Relaxed structures from a DFT study of an ordered monolayer of the thiol C11H22S (R-SH → RS* + ½ H2, R = undec-10-enyl) on bare Rh(111)

They can include metastable forms, forms that only their symmetry keeps from distorting, and reference structures, such as a clean host or a free molecule. Many lattices were held, and may come from another functional. Learned potentials proposed many of the starting structures, and made any amorphous part.

A slab (11 C, 21 H, 12 Rh and 1 S atoms), relaxed in rev-vdW-DF2 with the first 6 atoms held:
45
Lattice="0 4.6394 0 -4.0178 -2.3197 0 0 0 42" pbc="T T F"
Rh -1.339 -0.773 1
Rh -2.679 1.546 1
Rh 0 1.546 1
Rh -2.679 -1.547 3.187
Rh -1.339 0.773 3.187
Rh 0 3.093 3.187
Rh -4.011 2.318 5.34
Rh -2.675 0.002 5.382
Rh -1.333 2.315 5.38
Rh -1.34 3.862 7.508
Rh -2.676 1.54 7.608
Rh 0 1.549 7.604
S -3.622 -2.091 9.43
H -2.383 -0.343 10.59
H -1.475 2.753 10.568
C -2.465 3.208 10.741
C -3.052 2.843 12.098
H -0.055 0.945 12.179
H -3.174 1.743 12.157
H -2.09 -0.218 13.238
H -1.189 2.9 13.213
C -2.211 3.321 13.285
C -2.839 2.926 14.622
H -3.866 -1.299 14.676
H -2.961 1.825 14.652
H -1.938 -0.16 15.837
H -1.021 2.968 15.804
C -2.051 3.377 15.851
H -3.746 -1.294 17.195
H -2.818 1.843 17.167
C -2.712 2.947 17.161
H -1.876 -0.146 18.426
H -0.919 3.008 18.379
C -1.96 3.388 18.415
H -3.682 -1.39 19.73
H -2.663 1.807 19.714
C -2.627 2.914 19.707
H -0.843 3.161 20.909
H -1.98 -0.124 21.022
C -1.919 3.413 20.977
C -2.496 2.814 22.226
H -2.273 1.752 22.39
H -3.507 -0.121 22.992
C -3.261 -1.181 23.111
H -3.675 -1.685 23.987

A slab (11 C, 21 H, 12 Rh and 1 S atoms), relaxed in rev-vdW-DF2 with the first 6 atoms held:
45
Lattice="0 4.6394 0 -4.0178 -2.3197 0 0 0 42" pbc="T T F"
Rh -1.339 -0.773 1
Rh -2.679 1.546 1
Rh 0 1.546 1
Rh -2.679 -1.547 3.187
Rh -1.339 0.773 3.187
Rh 0 3.093 3.187
Rh -2.664 0.007 5.371
Rh -4.004 2.322 5.353
Rh -1.324 2.321 5.371
Rh -1.33 3.867 7.51
Rh -2.687 1.54 7.603
Rh -0.008 1.538 7.601
S -3.036 2.884 9.425
H -1.148 0.349 10.596
H -0.248 3.44 10.58
C -0.159 4.526 10.746
C -3.565 2.549 12.098
H -3.427 -0.994 12.169
H -2.548 2.112 12.159
H -1.396 0.176 13.235
H -0.508 3.287 13.235
C -0.377 4.385 13.291
C -3.75 2.442 14.626
H -3.624 -1.097 14.669
H -2.724 2.023 14.666
H -1.544 0.063 15.815
H -0.622 3.194 15.831
C -0.513 4.297 15.855
H -3.768 -1.138 17.186
H -2.833 2.003 17.197
C -3.868 2.397 17.167
H -1.642 -0.003 18.387
H -0.682 3.153 18.414
C -0.601 4.258 18.418
C -3.95 -2.242 19.713
H -3.919 -1.135 19.735
H -2.894 2.066 19.729
H -1.711 -0.194 20.919
H -0.565 3.097 21.013
C -0.633 4.199 20.98
C -0.052 0.148 22.231
H -0.271 1.21 22.403
H -3.059 0.755 22.979
C -3.3 1.815 23.106
H -2.877 2.312 23.982

A slab (11 C, 21 H, 12 Rh and 1 S atoms), relaxed in rev-vdW-DF2 with the first 6 atoms held:
45
Lattice="0 4.6394 0 -4.0178 -2.3197 0 0 0 42" pbc="T T F"
Rh -1.339 -0.773 1
Rh -2.679 1.546 1
Rh 0 1.546 1
Rh -2.679 -1.547 3.187
Rh -1.339 0.773 3.187
Rh 0 3.093 3.187
Rh -2.686 0.008 5.372
Rh -0.012 0.002 5.372
Rh -1.349 2.325 5.354
Rh -0.006 1.549 7.513
Rh -2.668 1.542 7.602
Rh -1.33 3.859 7.604
S -2.329 2.89 9.423
H -1.103 1.134 10.59
H -0.193 2.677 10.581
C -1.184 2.223 10.745
C -1.778 2.583 12.1
H -1.899 -0.956 12.163
H -2.8 2.162 12.176
H -3.932 0.195 13.209
H -0.822 0.997 13.233
C -0.938 2.098 13.284
C -1.556 2.492 14.626
H -2.586 2.087 14.686
H -1.667 3.595 14.662
H -3.746 0.107 15.79
H -0.662 0.926 15.831
C -0.761 2.03 15.847
H -2.444 2.088 17.209
C -1.403 2.468 17.164
H -1.489 3.573 17.173
H -3.615 0.046 18.359
H -0.593 0.906 18.428
C -0.647 2.013 18.412
H -2.349 2.206 19.74
C -1.285 2.514 19.707
H -1.293 3.621 19.703
H -3.514 -0.084 20.922
H -0.666 0.908 21.011
C -0.578 2.014 20.973
C -1.157 2.593 22.231
H -2.253 2.597 22.295
H -3.372 0.777 23.235
C -0.449 3.086 23.251
H -0.935 3.484 24.144

A slab (22 C, 42 H, 28 Rh and 2 S atoms), relaxed in rev-vdW-DF2 with the first 14 atoms held:
94
Lattice="-6.6964 -6.9591 0 4.0178 -2.3197 0 0 0 42" pbc="T T F"
Rh -2.678 -7.732 1
Rh -4.018 -5.413 1
Rh -1.339 -5.413 1
Rh -2.679 -3.093 1
Rh 0 -3.093 1
Rh 2.679 -3.093 1
Rh 1.339 -0.773 1
Rh -5.357 -6.186 3.187
Rh -2.678 -6.186 3.187
Rh 0 -6.186 3.187
Rh -1.339 -3.866 3.187
Rh 1.339 -3.866 3.187
Rh 0 -1.546 3.187
Rh 2.679 -1.546 3.187
Rh -4.014 -6.962 5.348
Rh -1.337 -6.965 5.344
Rh -2.666 -4.638 5.375
Rh 0 -4.639 5.358
Rh -1.344 -2.32 5.389
Rh 1.338 -2.322 5.351
Rh 0.004 -0.02 5.377
Rh -2.648 -7.723 7.495
Rh -4.007 -5.439 7.517
Rh -0.04 -3.071 7.513
Rh -5.336 -7.713 7.613
Rh -1.343 -5.424 7.593
Rh -2.684 -3.071 7.632
Rh 2.675 -3.1 7.614
S -0.041 -5.752 9.457
S 2.012 -1.924 9.47
H -2.397 -7.991 9.776
H -0.377 -3.382 9.961
C -3.232 -8.28 10.452
C -0.345 -4.302 10.578
H -3.761 -6.22 10.808
H -1.363 -4.466 10.975
H 3.799 -2.222 11.001
H 1.694 -4.072 11.226
C -3.593 -7.143 11.396
C 0.694 -4.198 11.68
H -4.545 -7.368 11.914
H -1.526 -6.746 11.918
H 0.31 -2.098 11.996
H 0.724 -5.137 12.265
C -2.488 -6.925 12.436
C 0.391 -3.018 12.608
H -2.865 -4.832 12.828
H -2.35 -7.86 13.016
H -0.6 -3.163 13.079
H 2.435 -2.649 13.216
C -2.78 -5.776 13.401
C 1.448 -2.816 13.692
H -3.77 -5.932 13.872
H -0.725 -5.478 14.025
H 1.038 -0.721 14.045
H 1.553 -3.748 14.282
C -1.719 -5.619 14.491
C 1.131 -1.656 14.634
H -2.05 -3.516 14.885
H -1.65 -6.564 15.067
H 0.137 -1.819 15.095
H -3.526 -8.271 15.272
C -2 -4.465 15.454
C 2.174 -1.458 15.732
H -3.005 -4.599 15.9
H -4.91 -6.315 16.049
H 0.042 -4.19 16.131
H 2.253 -2.385 16.335
C -0.964 -4.337 16.571
C -4.834 -7.24 16.655
H -1.271 -2.237 17.028
H -5.831 -7.383 17.116
H -0.912 -5.295 17.126
H -2.787 -6.947 17.301
C -1.266 -3.21 17.558
C -3.793 -7.036 17.755
H -4.05 -4.91 17.933
H -2.288 -3.341 17.96
H -3.754 -7.933 18.404
H 0.742 -2.909 18.365
C -4.074 -5.79 18.607
C -0.275 -3.143 18.73
H -5.097 -5.834 19.021
H -0.218 -4.151 19.19
H -2.027 -5.61 19.428
C -3.087 -5.592 19.716
C -0.689 -2.153 19.776
H 1.098 -1.018 19.89
H -1.707 -2.278 20.17
C 0.073 -1.161 20.245
C -3.404 -5.411 21.001
H -0.288 -0.472 21.012
H -4.447 -5.395 21.332
H -2.637 -5.272 21.767

A slab (22 C, 42 H, 28 Rh and 2 S atoms), relaxed in rev-vdW-DF2 with the first 14 atoms held:
94
Lattice="-6.6964 -6.9591 0 4.0178 -2.3197 0 0 0 42" pbc="T T F"
Rh -2.678 -7.732 1
Rh -4.018 -5.413 1
Rh -1.339 -5.413 1
Rh -2.679 -3.093 1
Rh 0 -3.093 1
Rh 2.679 -3.093 1
Rh 1.339 -0.773 1
Rh -5.357 -6.186 3.187
Rh -2.678 -6.186 3.187
Rh 0 -6.186 3.187
Rh -1.339 -3.866 3.187
Rh 1.339 -3.866 3.187
Rh 0 -1.546 3.187
Rh 2.679 -1.546 3.187
Rh -4.014 -6.961 5.348
Rh -1.337 -6.964 5.345
Rh -2.666 -4.637 5.374
Rh 0.001 -4.639 5.358
Rh -1.345 -2.319 5.389
Rh 1.338 -2.321 5.352
Rh 0.005 -0.021 5.378
Rh -2.649 -7.722 7.496
Rh -4.006 -5.438 7.516
Rh -0.041 -3.07 7.515
Rh -5.336 -7.712 7.616
Rh -1.344 -5.423 7.593
Rh -2.686 -3.069 7.636
Rh 2.674 -3.1 7.618
S -0.047 -5.752 9.459
S 2.006 -1.927 9.473
H -2.396 -8.021 9.797
H -0.394 -3.385 9.975
C -3.239 -8.3 10.466
C -0.357 -4.307 10.586
H -3.742 -6.233 10.826
H -1.374 -4.479 10.983
H 3.776 -2.247 11.017
H 1.681 -4.078 11.237
C -3.592 -7.16 11.411
C 0.681 -4.206 11.69
H -4.55 -7.374 11.922
H -1.521 -6.801 11.949
H 0.294 -2.108 12.017
H 0.71 -5.148 12.27
C -2.49 -6.962 12.46
C 0.377 -3.031 12.624
H -2.832 -4.863 12.851
H -2.374 -7.9 13.041
H -0.614 -3.179 13.094
H 2.422 -2.669 13.236
C -2.765 -5.809 13.425
C 1.434 -2.833 13.709
H -3.76 -5.948 13.892
H -0.709 -5.536 14.057
H 1.033 -0.736 14.064
H 1.533 -3.765 14.3
C -1.706 -5.669 14.52
C 1.117 -1.672 14.652
H -2.02 -3.565 14.919
H -1.648 -6.617 15.092
H 0.12 -1.831 15.107
H -3.541 -8.298 15.3
C -1.978 -4.516 15.487
C 2.156 -1.484 15.756
H -2.983 -4.643 15.933
H -4.919 -6.339 16.084
H 0.065 -4.245 16.163
H 2.228 -2.414 16.355
C -0.939 -4.395 16.604
C -4.85 -7.269 16.684
H -5.848 -7.411 17.142
H -1.233 -2.296 17.072
H -0.888 -5.356 17.154
H -2.803 -6.987 17.34
C -1.239 -3.271 17.596
C -3.811 -7.078 17.788
H -4.059 -4.951 17.99
H -2.264 -3.397 17.993
H -3.777 -7.98 18.429
H 0.766 -2.989 18.415
C -4.094 -5.84 18.652
C -0.254 -3.217 18.774
H -5.121 -5.886 19.056
H -0.206 -4.227 19.231
H -2.054 -5.672 19.498
C -3.117 -5.664 19.775
C -0.666 -2.227 19.822
H 1.126 -1.099 19.944
H -1.685 -2.349 20.215
C 0.1 -1.24 20.295
C -3.449 -5.516 21.061
H -0.26 -0.554 21.066
H -4.497 -5.509 21.38
H -2.694 -5.392 21.839

A slab (22 C, 42 H, 28 Rh and 2 S atoms), relaxed in rev-vdW-DF2 with the first 14 atoms held:
94
Lattice="-6.6964 -6.9591 0 4.0178 -2.3197 0 0 0 42" pbc="T T F"
Rh -2.678 -7.732 1
Rh -4.018 -5.413 1
Rh -1.339 -5.413 1
Rh -2.679 -3.093 1
Rh 0 -3.093 1
Rh 2.679 -3.093 1
Rh 1.339 -0.773 1
Rh -5.357 -6.186 3.187
Rh -2.678 -6.186 3.187
Rh 0 -6.186 3.187
Rh -1.339 -3.866 3.187
Rh 1.339 -3.866 3.187
Rh 0 -1.546 3.187
Rh 2.679 -1.546 3.187
Rh -4.024 -6.97 5.349
Rh -1.339 -2.32 5.347
Rh -1.344 -6.964 5.359
Rh -2.682 -4.639 5.355
Rh 0.006 -4.642 5.368
Rh 1.336 -2.326 5.382
Rh 0.004 -0.005 5.383
Rh -4.039 -5.385 7.525
Rh -1.329 -5.444 7.497
Rh 2.673 -3.092 7.501
Rh -2.678 -7.708 7.608
Rh -2.689 -3.105 7.605
Rh -0.009 -3.092 7.617
Rh 1.34 -0.783 7.631
S -3.997 -7.416 9.464
S -1.367 -2.992 9.462
H -1.336 -5.43 9.836
H 3.242 -2.773 10.035
C -1.379 -4.528 10.485
C 3.015 -1.874 10.63
H -3.504 -4.736 10.773
H 0.983 -2.454 11.026
H -0.437 -4.493 11.061
H -2.755 -8.54 11.157
C -2.603 -4.558 11.39
C 1.866 -2.111 11.597
H -2.736 -3.572 11.875
H -2.273 -6.611 11.98
H 1.574 -1.161 12.087
H -1.456 -1.761 12.165
C -2.47 -5.636 12.464
C 2.242 -3.146 12.665
H -4.577 -6.026 12.763
H -1.576 -5.421 13.082
H 0.224 -3.807 13.089
H 3.128 -2.788 13.227
C -3.693 -5.752 13.372
C 1.109 -3.443 13.649
H -3.923 -4.763 13.813
H -3.215 -7.75 14.047
H 0.787 -2.503 14.136
H -2.208 -3.091 14.238
C -3.491 -6.773 14.489
C 1.484 -4.468 14.721
H -5.57 -7.296 14.801
H -2.619 -6.467 15.101
H -0.528 -5.149 15.139
H -1.652 -1.782 15.284
C -4.702 -6.955 15.401
C 0.346 -4.761 15.7
H -4.995 -5.976 15.827
H 2.595 -1.951 16.114
H 0.007 -3.814 16.162
H -2.948 -4.382 16.347
C -4.441 -7.945 16.537
C -3.299 -3.434 16.801
H 0.225 -1.669 16.839
H -3.598 -7.572 17.152
H -1.275 -6.496 17.205
H -2.437 -3.035 17.372
C 1.045 -1.224 17.437
H -6.039 -7.216 17.807
C -0.433 -6.042 17.765
H -0.82 -5.092 18.176
H 1.798 -3.077 18.26
H -3.609 -5.569 18.525
C 1.357 -2.132 18.635
C -4.056 -4.64 18.932
H -0.662 -2.979 18.942
H -1.995 -7.909 19.348
H 2.13 -1.66 19.27
H -3.267 -4.153 19.535
C 0.142 -2.434 19.458
C -1.204 -7.301 19.81
C -0.042 -2.074 20.731
C -1.359 -6.902 21.075
H -0.965 -2.309 21.266
H 0.727 -1.523 21.281
H -0.6 -6.291 21.574
H -2.247 -7.162 21.655

A slab (11 C, 21 H, 16 Rh and 1 S atoms), relaxed in rev-vdW-DF2 with the first 8 atoms held:
49
Lattice="2.6785 4.6394 0 -5.3571 0 0 0 0 42" pbc="T T F"
Rh -2.679 1.546 1
Rh 0 1.546 1
Rh -1.339 3.866 1
Rh 1.339 3.866 1
Rh -4.018 0.773 3.187
Rh -1.339 0.773 3.187
Rh -2.679 3.093 3.187
Rh 0 3.093 3.187
Rh -2.682 0.001 5.365
Rh -1.338 2.319 5.393
Rh 1.341 2.323 5.358
Rh 2.676 4.637 5.357
Rh -0.017 1.557 7.498
Rh 1.358 3.856 7.532
Rh -2.675 1.554 7.634
Rh -1.348 3.859 7.631
S -3.234 0.313 9.477
H 0.156 1.73 9.888
C -4.559 1.079 10.52
H 2.085 4.081 10.481
C -0.024 0.018 11.236
H -4.017 1.731 11.229
H -1.615 1.391 11.745
H -2.031 3.939 11.744
H 0.204 3.727 12.199
C -0.978 0.643 12.257
H -0.393 1.202 13.014
C 0.815 4.252 12.958
H 1.453 3.478 13.43
H -3.408 1.009 13.552
C -2.775 0.229 14.02
H -1.625 3.331 13.986
C -0.989 3.85 14.729
H -2.155 0.755 14.772
H -0.354 3.064 15.186
H 0.156 0.604 15.37
C -1.867 4.469 15.816
H -3.42 2.949 15.867
H -3.902 0.363 16.541
C -2.715 3.441 16.564
H -2.05 2.642 16.946
H -1.559 0.137 17.375
C 1.867 4.049 17.74
H 2.58 4.634 18.354
C 1.206 3.023 18.611
H -0.713 3.905 18.761
H -3.516 2.181 18.921
C -0.057 3.076 19.04
H -0.48 2.31 19.695

A slab (11 C, 21 H, 16 Rh and 1 S atoms), relaxed in rev-vdW-DF2 with the first 8 atoms held:
49
Lattice="-2.6785 -4.6394 0 4.0178 -2.3197 0 0 0 42" pbc="T T F"
Rh 1.339 -5.413 1
Rh 0 -3.093 1
Rh 2.679 -3.093 1
Rh 1.339 -0.773 1
Rh -1.339 -3.866 3.187
Rh 1.339 -3.866 3.187
Rh 0 -1.547 3.187
Rh 2.679 -1.547 3.187
Rh -2.673 -4.64 5.358
Rh 0.002 -4.64 5.386
Rh -1.336 -2.322 5.357
Rh 1.342 -2.32 5.352
Rh 1.344 -5.416 7.516
Rh 2.689 -3.099 7.506
Rh -1.328 -5.396 7.618
Rh -0.013 -3.111 7.611
S 0.956 -2.11 9.418
H 2.075 -4.936 10.291
H 3.398 -2.833 10.387
C -0.181 -1.46 10.739
C -1.247 -2.469 11.142
H -0.781 -3.454 11.336
H 0.503 -1.243 11.58
H 0.191 -5.439 12.017
H 1.556 -3.326 12.177
C 2.007 -4.316 12.381
C 0.919 -5.288 12.84
H 1.369 -6.281 13.03
H 2.721 -4.156 13.214
H 1.041 -1.298 13.816
H -0.266 -3.823 13.91
C 0.194 -4.812 14.1
C 1.805 -1.143 14.604
H 2.262 -2.136 14.776
H 0.938 -4.645 14.905
H -2.006 -4.314 15.728
H -0.749 -1.744 15.651
C 1.124 -0.673 15.89
C 0.059 -1.642 16.402
H 0.502 -2.65 16.512
H -0.782 -5.172 16.672
H 3.003 -2.542 17.669
C -0.544 -1.22 17.748
H -1.272 -3.27 18.13
C 2.487 -4.535 18.288
H 0.288 -1.105 18.474
C 1.366 -4.24 18.95
H 1.071 -3.206 19.149
H 0.709 -5.021 19.341

A slab (11 C, 21 H, 16 Rh and 1 S atoms), relaxed in rev-vdW-DF2 with the first 8 atoms held:
49
Lattice="2.6785 4.6394 0 -5.3571 0 0 0 0 42" pbc="T T F"
Rh -2.679 1.546 1
Rh 0 1.546 1
Rh -1.339 3.866 1
Rh 1.339 3.866 1
Rh -4.018 0.773 3.187
Rh -1.339 0.773 3.187
Rh -2.679 3.093 3.187
Rh 0 3.093 3.187
Rh -0.007 0.003 5.368
Rh -1.341 2.324 5.353
Rh 1.339 2.322 5.396
Rh -0.006 4.639 5.353
Rh -2.692 1.553 7.504
Rh -1.316 3.851 7.519
Rh 0.016 1.544 7.631
Rh 1.346 3.854 7.638
S -0.837 0.494 9.48
H -1.54 3.719 9.884
H -3.493 1.368 10.512
C -2.192 4.359 10.519
H -2.735 3.694 11.216
C -4.058 0.774 11.255
H 0.217 4.038 11.743
H 0.621 1.478 11.775
H -1.61 1.698 12.231
C -3.102 0.137 12.266
C -2.22 1.16 12.982
H -1.005 4.204 13.013
H -2.861 1.925 13.464
H 2.004 4.397 13.557
C -1.307 0.532 14.035
H 0.213 2.077 14.013
C -0.413 1.543 14.754
H 0.754 4.636 14.782
H -1.046 2.318 15.231
H -4.228 0.141 15.355
C 0.48 0.909 15.82
H -3.326 2.43 15.87
H -0.153 0.365 16.547
C -4.019 1.927 16.57
H 0.679 2.72 16.974
H -2.473 0.593 17.341
C -3.224 1.306 17.727
H -3.924 0.703 18.339
C -2.566 2.325 18.608
H -0.638 1.458 18.744
H -3.206 3.159 18.929
C -1.301 2.28 19.032
H -0.882 3.044 19.691
